First-principles data

reduced-density amorphous InGaZnO4 (ρ = 5.53 g cm⁻³), O atom (bonded to 1 Ga and 2 Zn; 1.88 Å from the defect) at an O vacancy holding two H (charge +2; as one H on metal and a hydroxyl; the missing O was bonded to 4 In; nearest metals In at 2.3 Å, In at 2.3 Å, In at 2.3 Å, In at 2.6 Å and Ga at 3.6 Å)
functional: r2SCAN
remark: not checked against measurements; a learned potential made the glass; without the cell's charged background, about 0.2 eV higher per unit of positive charge; with the core hole its sign may differ
ΔEB(O 1s, initial state) with respect to the pristine-film O average: -0.07 eV
initial-state contribution to the O 1s binding energy shift, referenced to the same atom with no defect present: 0.56 eV

amorphous indium gallium zinc oxide with an atomic ratio of In:Ga:Zn = 10:1:1, O atom (neighbours Zn at 1.96 Å (which has 5 O), In at 2.11 Å (6 O), In at 2.13 Å (3 O); 3.06 Å from the defect) at an O vacancy holding one H (charge -1; as H on metal; the missing O was bonded to 3 In and 1 Zn; nearest metals In at 1.7 Å, In at 2.0 Å, In at 2.3 Å, In at 3.5 Å and In at 3.9 Å)
functional: r2SCAN
remark: not checked against measurements; a learned potential made the glass; it may ionize in a larger cell; metals trap two of the electrons, and in HSE06 such forms are almost never as stable as charge +1; without the cell's charged background, about 0.2 eV higher per unit of positive charge; with the core hole its sign may differ
ΔEB(O 1s, initial state) with respect to the pristine-film O average: -0.08 eV
initial-state contribution to the O 1s binding energy shift, referenced to the same atom with no defect present: -0.25 eV

amorphous indium gallium zinc oxide with an atomic ratio of In:Ga:Zn = 2:1:2, O atom (bonded to 2 In and 1 Zn; 3.54 Å from the defect) at interstitial H (charge -1; as H on metal; nearest metals Zn at 1.8 Å, In at 1.8 Å, Zn at 3.0 Å, Ga at 3.0 Å and In at 3.0 Å)
functional: r2SCAN
remark: not checked against measurements; a learned potential made the glass; usually not the lowest form at this charge; includes a lasting rearrangement of the glass; without the cell's charged background, about 0.2 eV higher per unit of positive charge; with the core hole its sign may differ
ΔEB(O 1s, initial state) with respect to the pristine-film O average: -0.66 eV
initial-state contribution to the O 1s binding energy shift, referenced to the same atom with no defect present: 0.24 eV

amorphous In-Ga oxide (In:Ga = 2:1), O atom (bonded to 2 In and 1 Ga; 3.57 Å from the defect) at interstitial H (charge +1; as a hydroxyl; nearest metals Ga at 2.4 Å, In at 2.4 Å, Ga at 2.6 Å, Ga at 2.6 Å and In at 2.8 Å)
functional: r2SCAN
remark: not checked against measurements; a learned potential made the glass; includes a lasting rearrangement of the glass; without the cell's charged background, about 0.2 eV higher per unit of positive charge; with the core hole its sign may differ
ΔEB(O 1s, initial state) with respect to the pristine-film O average: -0.31 eV
initial-state contribution to the O 1s binding energy shift, referenced to the same atom with no defect present: 0.07 eV

amorphous indium gallium zinc oxide with an atomic ratio of In:Ga:Zn = 2:3:1, O atom (neighbours Ga at 1.79 Å (which has 4 O), In at 2.09 Å (6 O); 3.47 Å from the defect) at an O vacancy (charge +2; the missing O was bonded to 1 In, 1 Ga and 1 Zn; nearest metals In at 2.8 Å, Zn at 2.9 Å, Ga at 3.1 Å, In at 3.3 Å and Ga at 3.5 Å)
functional: r2SCAN
remark: not checked against measurements; a learned potential made the glass; includes a lasting rearrangement of the glass; without the cell's charged background, about 0.2 eV higher per unit of positive charge; with the core hole its sign may differ
ΔEB(O 1s, initial state) with respect to the pristine-film O average: -0.42 eV
initial-state contribution to the O 1s binding energy shift, referenced to the same atom with no defect present: 0.68 eV

amorphous indium gallium zinc oxide with an atomic ratio of In:Ga:Zn = 2:1:1, O atom (bonded to 1 In, 1 Ga and 1 Zn; to 1 In, 1 Ga and 2 Zn without the defect; 3.92 Å from the defect) at an O vacancy holding two H (charge +2; as one H on metal and a hydroxyl; the missing O was bonded to 3 In; nearest metals In at 1.9 Å, In at 2.1 Å, In at 2.3 Å, In at 3.1 Å and Ga at 3.3 Å)
functional: r2SCAN
remark: not checked against measurements; a learned potential made the glass; without the cell's charged background, about 0.2 eV higher per unit of positive charge; with the core hole its sign may differ
ΔEB(O 1s, initial state) with respect to the pristine-film O average: 0.28 eV
initial-state contribution to the O 1s binding energy shift, referenced to the same atom with no defect present: 0.06 eV

amorphous Ga-Zn oxide (Ga:Zn = 1:1), O atom (bonded to 1 Ga and 2 Zn; 2.37 Å from the defect) at an O vacancy holding one H (charge +1; as H on metal; the missing O was bonded to 2 Ga and 2 Zn; nearest metals Zn at 1.8 Å, Zn at 2.0 Å, Ga at 2.5 Å, Zn at 3.0 Å and Ga at 3.0 Å)
functional: r2SCAN
remark: not checked against measurements; a learned potential made the glass; without the cell's charged background, about 0.2 eV higher per unit of positive charge; with the core hole its sign may differ
ΔEB(O 1s, initial state) with respect to the pristine-film O average: -0.20 eV
initial-state contribution to the O 1s binding energy shift, referenced to the same atom with no defect present: 0.21 eV

a-InZnO (In:Zn = 1:1), O atom (bonded to 3 In and 1 Zn; 2.64 Å from the defect) at an O vacancy holding one H (charge -1; as H on metal; the missing O was bonded to 2 In and 1 Zn; nearest metals In at 1.9 Å, Zn at 2.1 Å, In at 2.2 Å, In at 3.2 Å and Zn at 3.6 Å)
functional: r2SCAN
remark: not checked against measurements; a learned potential made the glass; the structure isn't a minimum in HSE06; it may ionize in a larger cell; metals trap two of the electrons, and in HSE06 such forms are almost never as stable as charge +1; without the cell's charged background, about 0.2 eV higher per unit of positive charge; with the core hole its sign may differ
ΔEB(O 1s, initial state) with respect to the pristine-film O average: -0.01 eV
initial-state contribution to the O 1s binding energy shift, referenced to the same atom with no defect present: 0.17 eV

amorphous indium gallium zinc oxide with an atomic ratio of In:Ga:Zn = 1:2:1, O atom (bonded to 3 Ga; to 2 Ga and 1 Zn without the defect; 2.36 Å from the defect) at interstitial H (charge -1; as a hydroxyl; nearest metals Ga at 2.3 Å, In at 2.4 Å, Ga at 2.6 Å, Zn at 2.6 Å and In at 2.6 Å)
functional: r2SCAN
remark: not checked against measurements; a learned potential made the glass; metals trap two of the electrons, and in HSE06 such forms are almost never as stable as charge +1; includes a lasting rearrangement of the glass; without the cell's charged background, about 0.2 eV higher per unit of positive charge; with the core hole its sign may differ
ΔEB(O 1s, initial state) with respect to the pristine-film O average: -0.50 eV
initial-state contribution to the O 1s binding energy shift, referenced to the same atom with no defect present: -0.63 eV

amorphous indium gallium zinc oxide with an atomic ratio of In:Ga:Zn = 4:1:1, O atom (bonded to 4 In; 3.56 Å from the defect) at an O vacancy (charge +2; the missing O was bonded to 3 In and 1 Zn; nearest metals In at 2.3 Å, In at 2.4 Å, In at 2.4 Å, Zn at 2.7 Å and Ga at 3.6 Å)
functional: r2SCAN
remark: not checked against measurements; a learned potential made the glass; includes a lasting rearrangement of the glass; without the cell's charged background, about 0.2 eV higher per unit of positive charge; with the core hole its sign may differ
ΔEB(O 1s, initial state) with respect to the pristine-film O average: 0.16 eV
initial-state contribution to the O 1s binding energy shift, referenced to the same atom with no defect present: -0.02 eV

a-InZnO (In:Zn = 1:5), O atom (bonded to 1 In and 3 Zn; 3.21 Å from the defect) at an O vacancy (charge 0; the missing O was bonded to 4 Zn; nearest metals Zn at 1.4 Å, Zn at 1.7 Å, Zn at 2.1 Å, Zn at 2.5 Å and Zn at 3.6 Å)
functional: r2SCAN
remark: not checked against measurements; a learned potential made the glass; with the core hole its sign may differ
ΔEB(O 1s, initial state) with respect to the pristine-film O average: 0.62 eV
initial-state contribution to the O 1s binding energy shift, referenced to the same atom with no defect present: 0.28 eV

a-GaZnO (Ga:Zn = 1:5), O atom (bonded to 4 Zn; 2.81 Å from the defect) at an O vacancy (charge 0; the missing O was bonded to 2 Ga and 1 Zn; nearest metals Ga at 1.4 Å, Ga at 1.6 Å, Zn at 1.7 Å, Zn at 3.3 Å and Zn at 3.4 Å)
functional: r2SCAN
remark: not checked against measurements; a learned potential made the glass; with the core hole its sign may differ
ΔEB(O 1s, initial state) with respect to the pristine-film O average: -0.12 eV
initial-state contribution to the O 1s binding energy shift, referenced to the same atom with no defect present: 0.12 eV

amorphous In-Ga oxide (In:Ga = 1:2), O atom (bonded to 3 Ga; 2.29 Å from the defect) at an O vacancy holding two H (charge +2; as one H on metal and a hydroxyl; the missing O was bonded to 4 Ga; nearest metals Ga at 1.8 Å, Ga at 2.0 Å, Ga at 2.2 Å, Ga at 2.2 Å and Ga at 3.3 Å)
functional: r2SCAN
remark: not checked against measurements; a learned potential made the glass; without the cell's charged background, about 0.2 eV higher per unit of positive charge; with the core hole its sign may differ
ΔEB(O 1s, initial state) with respect to the pristine-film O average: 0.50 eV
initial-state contribution to the O 1s binding energy shift, referenced to the same atom with no defect present: 0.67 eV

amorphous indium gallium zinc oxide with an atomic ratio of In:Ga:Zn = 1:3:2, O atom (bonded to 1 In and 2 Ga; 3.95 Å from the defect) at interstitial H (charge -1; as H on metal; nearest metals Zn at 1.7 Å, Zn at 1.7 Å, Zn at 2.4 Å, Zn at 3.1 Å and In at 3.1 Å)
functional: r2SCAN
remark: not checked against measurements; a learned potential made the glass; usually not the lowest form at this charge; without the cell's charged background, about 0.2 eV higher per unit of positive charge; with the core hole its sign may differ
ΔEB(O 1s, initial state) with respect to the pristine-film O average: 0.17 eV
initial-state contribution to the O 1s binding energy shift, referenced to the same atom with no defect present: -0.10 eV

a-InGaO (In:Ga = 3:1), O atom (bonded to 3 In; 3.70 Å from the defect) at an O vacancy (charge +2; the missing O was bonded to 3 In and 1 Ga; nearest metals In at 2.4 Å, In at 2.4 Å, In at 2.7 Å, Ga at 3.0 Å and Ga at 3.5 Å)
functional: r2SCAN
remark: not checked against measurements; a learned potential made the glass; includes a lasting rearrangement of the glass; without the cell's charged background, about 0.2 eV higher per unit of positive charge; with the core hole its sign may differ
ΔEB(O 1s, initial state) with respect to the pristine-film O average: -0.17 eV
initial-state contribution to the O 1s binding energy shift, referenced to the same atom with no defect present: -0.24 eV

amorphous indium gallium zinc oxide with an atomic ratio of In:Ga:Zn = 1:1:2, O atom (neighbours Ga at 1.84 Å (which has 4 O), Ga at 1.88 Å (4 O), Zn at 2.06 Å (4 O), Zn at 2.44 Å (4 O)), no defects, quench #5
functional: r2SCAN
remark: not checked against measurements; a learned potential made the glass
ΔEB(O 1s, initial state) with respect to the pristine-film O average: 0.71 eV